DFT results

TiCu₃AgS₄ (space group P4̄3m) (temperature: 300, mass of: Ag, mass: 63.5) was studied in Boltzmann equation in PET-MAD, on a structure that the potential relaxed and DFT didn't, with Ag's mass set to 63.5, where its average κ_L at 300 K (MLIP, BTE, one element's mass modified) equals 1.29 W/mK, its lattice thermal conductivity along the most conductive direction at 300 K from the Boltzmann transport equation (machine-learned potential, atomic mass of one element changed) equals 1.29 W/mK, its lattice thermal conductivity along the least conductive direction at 300 K (BTE, machine-learned potential, atomic mass of one element changed) equals 1.29 W/mK, its ratio of κ_ph along the most conductive direction to that along the least conductive at 300 K with one element assigned a different mass (Boltzmann transport, ML force field) equals 1.00, its average κ_L at 300 K without isotope scattering (MLIP, BTE, one element's mass altered) equals 1.30 W/mK and its mean relative phonon linewidth at 300 K (BTE, machine-learning potential, one element's mass changed) equals 5.8 %.